{"compound": "W7MoSe16", "space_group": "P-6m2", "system": "neutral Mo vacancy", "method": "r2SCAN+rVV10", "change of the net moment by a vacancy [μB]": 0.00}
{"compound": "In₃N₂Ni₇Pt₄Zn₂", "space_group": "P4/mmm, tetragonal", "system": "neutral missing N atom", "method": "r²SCAN", "change of the net moment by a vacancy [μB]": 0.00}
{"compound": "C₂Nd₂₈O₄₁", "space_group": "P3, trigonal", "system": "neutral missing Nd atom", "method": "r²SCAN", "remark": "4f moments left out", "change of the net moment by a vacancy [μB]": 1}
{"compound": "Mg2NiPt9", "space_group": "P4/mmm", "system": "neutral Mg vacancy", "method": "r²SCAN", "change of the net moment by a vacancy [μB]": 0.04}
{"compound": "HfTa2Nb2W12Os2", "space_group": "C2/m", "system": "neutral Hf vacancy", "method": "r²SCAN", "change of the net moment by a vacancy [μB]": 0.00}
{"compound": "HfLa₈O₂₄Sc₇", "space_group": "P1̄, triclinic", "system": "neutral missing O atom", "method": "r²SCAN", "change of the net moment by a vacancy [μB]": 1.97}
{"compound": "Ba₄Sb₂Te", "space_group": "Pnma, orthorhombic", "system": "neutral missing Te atom", "method": "r2SCAN+rVV10", "change of the net moment by a vacancy [μB]": 0.00}
{"compound": "BiLiNi₃₀O₃₂", "space_group": "P4/mmm, tetragonal", "system": "neutral missing Ni atom", "method": "r2SCAN+U", "change of the net moment by a vacancy [μB]": 4}
{"compound": "YCu2ScS4", "space_group": "P21/m", "system": "neutral S vacancy", "method": "r²SCAN", "change of the net moment by a vacancy [μB]": 0.00}
{"compound": "C₄TaTi₂V₃", "space_group": "R3̄m, rhombohedral", "system": "neutral missing C atom", "method": "r²SCAN", "change of the net moment by a vacancy [μB]": 0.00}
{"compound": "BiNaSeTe", "space_group": "R3m, rhombohedral", "system": "neutral missing Bi atom", "method": "r2SCAN+rVV10", "change of the net moment by a vacancy [μB]": 1}
{"compound": "GeIn₁₄Mg₉S₃₂", "space_group": "Cmm2, orthorhombic", "system": "neutral missing In atom", "method": "r²SCAN", "change of the net moment by a vacancy [μB]": 1}
{"compound": "Sr8Bi3SbTe2", "space_group": "P1", "system": "neutral Te vacancy", "method": "r2SCAN+rVV10", "change of the net moment by a vacancy [μB]": 0.00}
{"compound": "Li₁₇N₁₆Zn₁₅", "space_group": "I4̄3m, cubic", "system": "neutral missing N atom", "method": "r²SCAN", "change of the net moment by a vacancy [μB]": 0.00}
{"compound": "wurtzite-derived zinc titanium nitride", "system": "neutral missing Ti atom", "method": "r²SCAN", "change of the net moment by a vacancy [μB]": 0.00}
{"compound": "ordered Hg₀.₂₅Cd₀.₇₅O", "space_group": "Pmn2₁, orthorhombic", "system": "neutral missing Cd atom", "method": "r²SCAN", "change of the net moment by a vacancy [μB]": 0.00}
{"compound": "Ba₄Fe₆O₁₆Se", "space_group": "I4̄3m, cubic", "system": "neutral missing O atom", "method": "r2SCAN+rVV10", "change of the net moment by a vacancy [μB]": 0.00}
{"compound": "SrLaCuTiO6", "space_group": "Pmma", "system": "neutral O vacancy", "method": "r2SCAN+U", "change of the net moment by a vacancy [μB]": 0.00}
{"compound": "AsCd₂ISb₂", "space_group": "C2/c, monoclinic", "system": "neutral missing Cd atom", "method": "r2SCAN+rVV10", "change of the net moment by a vacancy [μB]": 0.58}
{"compound": "Bi2Te3", "space_group": "Fddd", "system": "neutral Bi vacancy", "method": "r2SCAN+rVV10", "change of the net moment by a vacancy [μB]": 0.00}
{"compound": "WF6", "space_group": "Pnma", "system": "neutral W vacancy", "method": "r2SCAN+rVV10", "change of the net moment by a vacancy [μB]": 0.00}
{"compound": "Ga₁₁Hf₁₉Os₂₅", "space_group": "I4, tetragonal", "system": "neutral missing Ga atom", "method": "r²SCAN", "change of the net moment by a vacancy [μB]": 0.00}
{"compound": "AlHf₃LiNiPd₂Sn₂", "space_group": "Imm2, orthorhombic", "system": "neutral missing Ni atom", "method": "r²SCAN", "change of the net moment by a vacancy [μB]": 0.00}
{"compound": "Al₃Be₂FeO₈", "space_group": "P2₁/m, monoclinic", "system": "neutral missing O atom", "method": "r2SCAN+U", "change of the net moment by a vacancy [μB]": 0.00}
{"compound": "As₃BaIr", "space_group": "I4mm, tetragonal", "system": "neutral missing Ba atom", "method": "r²SCAN", "change of the net moment by a vacancy [μB]": 0.00}
{"compound": "Hf₁₅Li₃₂N₃₁Sc", "space_group": "Cm, monoclinic", "system": "neutral missing N atom", "method": "r²SCAN", "change of the net moment by a vacancy [μB]": 1}
{"compound": "Ni₁₁O₁₃Zn₂", "space_group": "Immm, orthorhombic", "system": "neutral missing Ni atom", "method": "r2SCAN+U", "change of the net moment by a vacancy [μB]": 0.00}
{"compound": "AgCu₂KNa₂P₂", "space_group": "P3̄m1, trigonal", "system": "neutral missing Cu atom", "method": "r²SCAN", "change of the net moment by a vacancy [μB]": 0.97}
{"compound": "B₂Ir₂Sr", "space_group": "Fddd, orthorhombic", "system": "neutral missing Sr atom", "method": "r²SCAN", "change of the net moment by a vacancy [μB]": 0.00}
{"compound": "Al₄Cd₂S₇", "space_group": "Cmm2, orthorhombic", "system": "neutral missing Cd atom", "method": "r2SCAN+rVV10", "change of the net moment by a vacancy [μB]": 0.00}
{"compound": "O₅SiTe", "space_group": "C2/c, monoclinic", "system": "neutral missing O atom", "method": "r²SCAN", "change of the net moment by a vacancy [μB]": 0.00}
{"compound": "Ba₃NiO₄", "space_group": "R3̄, rhombohedral", "system": "neutral missing O atom", "method": "r2SCAN+U", "change of the net moment by a vacancy [μB]": 2}